Calculated properties

According to OFR2, tetragonal NiRuScGe₂ (space group I4̄m2) (remark: doubtful: it includes the strain energy of another functional's geometry) has a formation energy of -0.5 eV per atom.